First-principles data

gas-phase reaction MnF2 → MnF + F; CCSD(T)//PBE0-D3(BJ); bond dissociation enthalpy at 298 K 538.4 kJ mol⁻¹
gaseous InCl2(OSiH3), name: dichloro(siloxo)indium; ωB97M-V//ωB97X-D3(BJ) (remark: not checked against measurements); ionization energy without geometry relaxation 11.08 eV; electron affinity (vertical) 1.00 eV; AEA 2.39 eV; VDE of the anion 3.53 eV
CrB-type NiZr, geometry optimized at the r²SCAN level, axis convention a < c < b; r2SCAN+SOC (remark: the lattice has imaginary phonons at 295 K in one or more functionals); (ρ₀λ)_a, constant mean free path 12.3 ×10⁻¹⁶ Ω m²; resistivity–mean free path product for transport along b, constant-λ approximation 17.6 ×10⁻¹⁶ Ω m²; c-axis ρ₀λ figure of merit in the constant-mean-free-path approximation 20.2 ×10⁻¹⁶ Ω m²; ρ×λ figure of merit (constant mean free path, from the isotropic average of the conductivity tensor) 16.0 ×10⁻¹⁶ Ω m²
glassy In2O3, O atom (bonded to 3 In; to 4 In without the defect; 3.31 Å from the defect) at an O vacancy holding one H (charge +1; as H on metal; the missing O was bonded to 4 In; nearest metals In at 2.0 Å, In at 2.5 Å, In at 2.6 Å, In at 3.0 Å and In at 3.7 Å); r²SCAN (remark: not checked against measurements; a learned potential made the glass; without the cell's charged background, about 0.2 eV higher per unit of positive charge; with the core hole its sign may differ); initial-state O 1s core-level shift (CLS) from the mean O binding energy in the defect-free film 0.07 eV; initial-state O 1s core-level binding energy shift relative to the same atom in the defect-free structure -0.06 eV
hydroxylated m-HfO2(-111) (2.3 terminal OH and 2.3 μ-OH per nm²), band of the bend of OH bonded to two Hf (the 3rd highest in wavenumber of 4 such; one mode per cell) at the reacting site after the step O-H* + WF6 → O-WF5* + HF, 1.3 nm² surface cell; rev-vdW-DF2 (remark: such values missed their lab check in r2SCAN+rVV10; the product may have lower forms; less sure, as it couples to atoms that were held); harmonic normal-mode frequency 753 cm^-1
molybdenum (321) surface with adsorbed NH3, supercell area of 1.11 nm²; harmonic free energies on optB88-vdW//rev-vdW-DF2 (remark: rough, and ignores reactions); equilibrium areal density of the adsorbate at 200 °C and a NH3 pressure of 10 Pa 0.9 per nm²; equilibrium areal density of the adsorbate at 300 °C and a NH3 pressure of 10 Pa 0.0 per nm²; equilibrium areal density of the adsorbate at 400 °C and a NH3 pressure of 10 Pa 0.0 per nm²
otherwise H-covered 4H-SiC(000-1), reaction C2H5* → H* + C2H4(g) (β-hydride elimination; the group's β H atom goes to the C atom that bore the alkyl) at two neighbouring top atoms (C-C2H5 and C-H), 0.98 nm² cell; HSE06-D3(BJ)//r2SCAN+rVV10 (remark: not checked against measurements); reaction energy ΔE_r to the isolated products 1.04 eV; ΔE_rxn (adsorbed products, before desorption) 0.82 eV; desorption energy of the volatile product 0.22 eV
gas-phase reaction WCl6 + SiH4 → WHCl5 + SiH3Cl; transition-state theory on r2SCAN-D4//ωB97M-V (remark: not checked against measurements); log10 k_eff (s⁻¹) per molecule at 100 Pa co-reactant pressure and 200 °C -8.1; log10 k_eff (s⁻¹) per molecule at 100 Pa co-reactant pressure and 300 °C -5.9; log10 k_eff (s⁻¹) per molecule at 100 Pa co-reactant pressure and 400 °C -4.4
wurtzite CdSe (P63mc), Sn on Cd's site; HSE (remark: a further charge may be stable); most positive stable charge state 2 e; lowest thermodynamically stable charge state 0.00 e
unpassivated IrO2(110) surface, etch step HCl(g) → Cl (on 1 Ir) + H (on 1 O) (HCl splitting its H-Cl bond, starting over Ir and O), 1.20 nm² supercell; rev-vdW-DF2//r2SCAN+rVV10 (remark: not checked against measurements); energy change from the separated reactants to the product -2.65 eV
the reaction SiHF2* → SiF2* + H* on Rh(211); optB88-vdW//rev-vdW-DF2 (remark: the same calculation in rev-vdW-DF2 missed its lab check; the saddle is mainly another motion than the bond's breaking); activation energy from the adsorbed reactant 0.03 eV
reaction Ru(PhEt)(chd)* → Ru(cyclo[CH2CHCHCHCHCH])(PhEt)* + H* on Ru(0001) precovered with 0.6 PhEt per nm², 1.59 nm² cell, PhEt: ethylbenzene, chd: 1,3-cyclohexadiene; RPBE//rev-vdW-DF2 (remark: any barrier to entering the layer is left out); E_TS relative to the gas-phase reactant 1.34 eV
amorphous indium gallium zinc oxide with In:Ga:Zn = 2:1:2; r²SCAN (remark: a learned potential made the glass; sensitive to soft modes); ionic part of the static dielectric constant 9.5
amorphous SiO2 with 4.1 Si-CH3 per nm², O atom (in C11H20O2; bonded to H and C; donating an H bond to O) of reacted 2,2,6,6-tetramethyl-3,5-heptanedione (enol) (turned into C12H23O2 (with CH3 from the slab, on Si)), coverage 0.34 per nm²; r2SCAN+rVV10 (remark: one small patch, and a learned potential made the glass; other products may be lower); length of the O–H bond 0.97 Å; length of the O–C bond 1.36 Å; hydrogen-bond distance from the donated H to the O acceptor 1.75 Å; vertical distance above the highest heavy atom of the adsorbate-free surface -1.0 Å
bare rutile-phase SnO2(110) slab, reaction Sn* + CF3COOH(g) → Sn(CF3COO)* + H* (on O) at a top Sn atom (originally bonded to 5 O), 1.29 nm² supercell; RPBE//r2SCAN+rVV10 (remark: not checked against measurements; sensitive to the slab's thickness); reaction energy for uptake of the ligand -1.61 eV
anatase titanium(IV) oxide, vacancy-assisted diffusion of substitutional Si on Ti sites, path: the lowest for long-range travel along one line, charge -4; r²SCAN (remark: a rival form or path lies close; not checked against measurements); lowest eigenvalue of the saddle-point elastic dipole tensor relative to the orientation-averaged ground state (positive for lattice expansion) -5.4 eV; intermediate principal value of the saddle-point elastic dipole tensor relative to the orientation-averaged ground state (positive = expansive) -4.9 eV; maximum eigenvalue of the elastic dipole difference P_saddle − ⟨P_gs⟩, with ⟨ ⟩ the average over orientations (positive = expansive) 10.6 eV